When yttrium cobalt germanide (YCo2Ge2) [P4/nmm] is calculated with MACE-MPA-0 (machine-learned potential), the VRH shear modulus G is 46.34 GPa, the E_Hill is 124.0 GPa, the elastic stiffness constant C11 is 191.9 GPa, the elastic stiffness constant C12 is 79.48 GPa, the elastic stiffness constant C13 is 109.5 GPa and the elastic stiffness constant C33 is 166.4 GPa.
We ran PBEsol on Cd2Hg2SSe3 [Amm2] and found that its VRH shear modulus G is 14.84 GPa, its E_Hill is 40.78 GPa, its maximum zone-centre vibrational frequency of the computational cell is 260.2 cm-1, its energy of mixing ΔE_mix (reference states: Cd4SSe3 and Hg4SSe3, both in space group Amm2) is 3.554 meV atom⁻¹, its νH is 0.374 and its vL (polycrystal) is 3.313 km/s.
We ran PET-MAD-S 1.6 (machine-learned potential) on intermetallic Hf3RhAu2Al3 [P-62m] and found that its VRH shear modulus G is 68.35 GPa, its E_Hill is 177.6 GPa, its elastic stiffness constant C11 is 228.4 GPa, its elastic stiffness constant C12 is 95.73 GPa, its elastic stiffness constant C13 is 121.8 GPa and its elastic stiffness constant C33 is 191.4 GPa.
When Sc2Al3Ge2 [C2/m] is calculated with SevenNet-0 (machine-learned potential), the VRH shear modulus G is 22.52 GPa, the E_Hill is 61.84 GPa, the νH is 0.373, the vL (polycrystal) is 5.179 km/s, the shear sound speed (polycrystalline) is 2.331 km/s and the θD^el is 298.2 K.
We ran PET-OMat-S (machine-learned potential) on Sn2Si4CGe5 [R3] and found that its VRH shear modulus G is 41.16 GPa, its E_Hill is 102.8 GPa, its elastic stiffness constant C11 is 119.9 GPa, its elastic stiffness constant C12 is 40.37 GPa, its elastic stiffness constant C13 is 36.64 GPa and its elastic stiffness constant C33 is 148.8 GPa.
When FeCo8 [I4/mmm] is calculated with PET-OMat-S (machine-learned potential), the VRH shear modulus G is 86.87 GPa, the E_Hill is 223.5 GPa, the elastic stiffness constant C11 is 316.8 GPa, the elastic stiffness constant C12 is 65.66 GPa, the elastic stiffness constant C13 is 141.9 GPa and the elastic stiffness constant C33 is 236.2 GPa.
We ran MACE-MPA-0 (machine-learned potential) on barium iridium oxide (BaIrO5) [P-1] and found that its VRH shear modulus G is 15.90 GPa, its E_Hill is 41.71 GPa, its νH is 0.311, its vL (polycrystal) is 3.035 km/s, its shear sound speed (polycrystalline) is 1.589 km/s and its θD^el is 212.6 K.
When intermetallic MgCu3Ga2 [P6_3/mmc] is calculated with PET-OMat-S (machine-learned potential), the VRH shear modulus G is 22.35 GPa, the E_Hill is 61.86 GPa, the elastic stiffness constant C11 is 141.3 GPa, the elastic stiffness constant C12 is 94.53 GPa, the elastic stiffness constant C13 is 56.73 GPa and the elastic stiffness constant C33 is 117.2 GPa.